First-principles data

Formula & Space group & System & Functional & Result \\
\hline
Sn3BiSbSe6 & No. 149 & - & r²SCAN-L & formation energy from the elements -0.31 eV atom⁻¹ \\
Hf2ZrS6 & No. 8 & uniaxial [100] strain of -1% & DFT-HSE06 & computed lowest direct band-gap energy E_dir 1.970 eV; strain energy per atom 0.570 meV atom⁻¹; uniaxial stress σ (positive in tension) -0.800 GPa \\